According to HSE06 on r2SCAN geometries, an O atom (neighbours Ga at 1.86 Å (which has 4 O), Ga at 1.89 Å (4 O), Ga at 1.98 Å (4 O); 1.81 Å from the defect) at an O vacancy (charge +2; the missing O was bonded to 3 Ga; nearest metals Ga at 1.8 Å, Ga at 2.4 Å, Ga at 2.6 Å, Ga at 2.9 Å and Ga at 3.3 Å) in amorphous Ga-Zn oxide (Ga:Zn = 5:1) (remark: such values missed their lab check; a learned potential made the glass; includes a lasting rearrangement of the glass) has a ¹⁷O quadrupole coupling constant (C_Q) of 5.96 MHz and an EFG tensor asymmetry of 0.38.
According to PBEsol on HSE06 geometries, Hf on Y's site in cubic Y2O3 (space group Ia-3) (charge 0, spin 1/2, on the Y site with 6 O at a mean 2.28 Å, about C1 symmetry, nucleus: Y with 6 O at 2.24 to 2.38 Å, 3.81 Å from the atom with the most spin) has a net spin within the atom's Voronoi cell of 0.118 electrons.
According to r2SCAN+rVV10, barium-doped Hf0.5Zr0.5O2 in the polar Pca2_1 phase, Ba on 6.25% of cation sites with compensating V_O on 3.12% of O sites (Hf15Zr15Ba2O62 SQS supercell, one configuration, matched to the polar phase's (001) plane at +2% biaxial strain, own lowest-energy orientation) has an ECN of O of 3.2 and a mean bond distance of O to its bonded neighbours of 2.137 Å.
At the DD-r2SCAN level, the Y(Al)–La(Al) pair in alpha-alumina (space group R-3c) (energetically preferred configuration in each charge state) (remark: not checked against measurements) shows an E(+2/+1) - E_VBM of 1.43 eV, a pressure derivative of the (+2/+1) level position above the valence-band maximum of -10 meV/GPa and a pressure coefficient of the depth of the (+2/+1) charge transition level below the conduction band edge of 61 meV/GPa.